Calculated properties

Crystal, Space group, Case, Functional, Cubic forces at classical thermal displacements percent of harmonic, Four phonon percent of heat carrying phonons scattering, Tunnelling percent of conductivity
TaGa2SbO8, "Cmmm, orthorhombic", at 300 kelvin, DFT (r2SCAN), 13, 8, 4
Ni2MgO3, "P-3m1, trigonal", at 600 kelvin, r²SCAN+U, 23, 11, 5
V3NiO8, "P1, triclinic", at 600 kelvin, r²SCAN+U, 22, 12, 32
lithium arsenide (Li3As), "P6_3/mmc, hexagonal", at 300 kelvin, DFT (r2SCAN), 21, 11, 11
ZnBa2O3, "C2/c, monoclinic", at 300 kelvin, DFT (r2SCAN), 22, 9, 21
Er2SrS4, "Pnma, orthorhombic", at 600 kelvin, DFT (r2SCAN), 25, 12, 17
ZrCu2Ca2S5, "C2/m, monoclinic", at 300 kelvin, DFT (r2SCAN), 22, 13, 16
AgCuIn2S4, I-4, at 300 K, DFT (r2SCAN), 23, 31, 4